First-principles data

lithium cobalt tin sulfide Li4CoSn2S7 (space group C2)
functional: HSE06
hole effective mass m_h* harmonically averaged over directions: 0.715 m_e
maximum atom-resolved spin moment: 2.594 μ_B